DFT results

reaction Mo((CH3)3CN)2(C2H5)Cl* → Mo((CH3)3CN)2Cl* + C2H5* on Mo(110)
functional: rev-vdW-DF2
remark: an earlier saddle may be higher
Mo-C distance in the transition state (breaking bond): 3.06 Å
magnitude of the transition state's imaginary frequency (rigid slab): 130 cm-1
net Bader charge on the adsorbate in the transition state: -1.68 e
zero-point correction to the forward barrier: -0.07 eV